Calculated properties

thermal ALD of Rh on Rh(111) from Rh(Me-amd)(CO)2, then AlH3(N(CH3)3), doses: 10 Pa for 2 s then 100 Pa for 10 s, with 5 s purges, Me-amd: N,N'-dimethylacetamidinate
functional: a mean-field microkinetic model on rev-vdW-DF2 (worse than guessing on published processes)
remark: this model missed its lab check; the model has no sink for the precursor's carbon, so any that stays limits growth; by-products leave only because the model's crowding weakens their binding; the cycles deposit an excess of the co-reactant's metal, with solid AlN favoured; the co-reactant alone keeps depositing its own metal
net per-cycle Rh growth at 300 °C: 0.097 atoms/nm²

thermal ALD of RhAl on Al/Rh-terminated RhAl(110) from Rh(acac)(CO)2, then AlH(CH3)2, doses: 10 Pa for 2 s then 100 Pa for 10 s, with 5 s purges, acac: acetylacetonate
functional: a mean-field microkinetic model on RPBE//rev-vdW-DF2 (worse than guessing on published processes)
remark: this model missed its lab check; the model has no sink for the precursor's carbon, so any that stays limits growth; saturation is unsure, as dense layers rebuild the surface; the cycles deposit an excess of the co-reactant's metal, with solid C favoured; the co-reactant alone keeps depositing its own metal
net per-cycle Rh growth at 400 °C: 0.00 atoms/nm²